Computed values

B3LYP-D4/C-PCM predicts that the aqueous reaction of HF₂⁻ and NH₄⁺ with Si(NH₂)₂(OH)-N(SiH₃)₂ (a model cluster for Si3N4) that breaks the Si–N bond (3 further explicit waters, etchant at 1 mol/L, its parts already together, associative path) (remark: this method missed its lab check; probably overstates the barrier, as another protonated group would leave first; another path, with a much lower barrier, may be taken instead; ωB97M-V's Si-N barriers are far below those from measured etch rates) has a Gibbs energy rise at 25 °C (between the two points that set ωB97M-V's barrier) of 72.4 kJ/mol. B3LYP-D4/C-PCM gives the aqueous oxidation of the Ge-H bond of Ge(GeH3)3-H (a cluster model of germanium) by H2O2 with F⁻ (3 further explicit waters, etchant at 1 mol/L, its parts already together, one-step oxidation) (remark: this method missed its lab check; B3LYP-D4 and ωB97M-V disagree, so the saddle may be misplaced; ωB97M-V's barriers for Ge and SiGe are far above those from measured etch rates) a Gibbs energy rise at 25 °C (between the two points that set ωB97M-V's barrier) of 113.9 kJ/mol.